DFT results

[r2SCAN+rVV10] RbK2Cu2Cl6 (space group C2/m): mean atomic volume = 28.9 Å³ per atom
[r2SCAN] MgHf2Cu2 (space group P4/mbm): magnitude of the Hf quadrupole coupling constant = 1344 MHz, frequency of the uppermost Hf NQR line = 285 MHz, principal component of the electric field gradient at the copper site = -2.70 ×10²¹ V/m², Cu-site field-gradient asymmetry parameter = 0.31, magnitude of the Cu quadrupole coupling constant = 14.4 MHz, frequency of the uppermost Cu NQR line = 7.30 MHz
[r2SCAN] AlTiV4 (space group Cmmm): n(Ti 3d) per atom summed over filled states = 2.9, DOS-weighted average of E − E_F over occupied Ti 3d states = -1.49 eV, n(V 3d) per atom summed over filled states = 3.9, DOS-weighted average of E − E_F over occupied V 3d states = -1.66 eV, n(Al 3p) per atom summed over filled states = 2.7, DOS-weighted average of E − E_F over occupied Al 3p states = -2.69 eV
[r2SCAN] Mg3Rh3Zr (space group Cmmm): average Bader volume per Mg atom = 6.8 Å^3, average Bader volume per Zr atom = 15.9 Å^3, average Bader volume per Rh atom = 29.0 Å^3